reactant complex of the gas-phase protolysis WH(CH3O)Cp2 + CH3OH → W(CH3O)2Cp2 + H2, spin-zero state; ωB97M-V//ωB97X-D3(BJ) (remark: not checked against measurements); ΔH_298 with respect to the isolated reactants -46.3 kJ/mol
reactant-side complex (gas-phase ligand exchange, Co(CH$_{2}$CHCH$_{2}$)(CO)$_{3}$ + Al(CH$_{3}$)$_{3}$ → Co(CH$_{3}$)(CO)$_{3}$ + Al(CH$_{2}$CHCH$_{2}$)(CH$_{3}$)$_{2}$), spin-zero state; r2SCAN-D4//ωB97X-D3(BJ) (remark: not checked against measurements); ΔH_298 with respect to the isolated reactants -25.4 kJ/mol